Computed values

When AuAg2Pd4 (#71) is calculated with PBEsol, the calculated bandgap energy is 0.0 eV.
We ran HSE06 on TiV2N (P4/nmm) and found that its calculated bandgap energy is 0.0 eV.
We ran PBEsol+D3(BJ) on Ge9Si2C (#156) and found that its calculated bandgap energy is 0.0 eV.
When TaRb3SeTe3 (#8) (Cm-type order, 47% pairs of dissimilar atoms) is calculated with PBEsol, the calculated bandgap energy is 1.4 eV.
We ran HSE06 on In4HgPd (#123) (lattice fixed to that of PdZnIn4) and found that its calculated bandgap energy is 0.0 eV.
We ran HSE06 on RePt3O6 (Cmmm) (on the lattice of MnPt3O6) and found that its calculated bandgap energy is 0.0 eV.
When C16H11BrO (P21/c) (at 3 GPa) is calculated with HISS, the calculated bandgap energy is 2.7 eV.
When RbAgPtF6 (P312) is calculated with rSCAN, the calculated bandgap energy is 2.6 eV.
We ran PBEsol on aluminum monosulfide (#58) and found that its calculated bandgap energy is 1.8 eV.
We ran HSE06 on Nb2V2Si3 (C2/m) and found that its calculated bandgap energy is 0.0 eV.
We ran HSE06 on Cs2RbAuF6 (Fm-3m) (remark: doubtful: a missing or small moment may come from starting with too little spin, or none) and found that its calculated bandgap energy is 0.0 eV.
When theta-manganese mononitride is calculated with rMS-RPBEl, the calculated bandgap energy is 0.0 eV.
When Ga3B3P2Sb4 (#8) is calculated with HSE06, the calculated bandgap energy is 0.6 eV.
We ran HSE06+D3(BJ) on CS14 (R-3m) (at 3 GPa) and found that its calculated bandgap energy is 3.2 eV.
When C14H12O8S4 (#2) (under an applied pressure of 1.5 GPa) is calculated with DD-r2SCANH, the calculated bandgap energy is 2.4 eV.
We ran SOGGA11 on VGeO4 (#109) (remark: doubtful: the gap is so narrow that the bands may be crossed or inverted) and found that its calculated bandgap energy is 0.1 eV.
We ran HSE06 on LuYLi2S4 (#119) and found that its calculated bandgap energy is 3.0 eV.
We ran MS1 on SnC2N2Se2 (P-1) (at 2 GPa) and found that its calculated bandgap energy is 2.3 eV.
We ran HSE06 on AlCuMg2S4 (#121) and found that its calculated bandgap energy is 3.5 eV.
When C7H3F2P (#11) is calculated with GW (G₀W₀@r2SCAN), the calculated bandgap energy is 4.8 eV.
When AlInCu2S2Se2 (#1) (under an applied pressure of 6 GPa) is calculated with rSCAN, the calculated bandgap energy is 1.3 eV.
We ran HSE06+D3 on BiSb3S2Se2Te2 (#6) (-3.6% [100] uniaxial strain) and found that its calculated bandgap energy is 0.7 eV.
When HgBa2As2 (#36) is calculated with evGW@r2SCAN, the calculated bandgap energy is 0.5 eV.
We ran HSE06 on GaAlYN3 (#44) (lattice fixed to that of YScGaN3) and found that its calculated bandgap energy is 2.0 eV.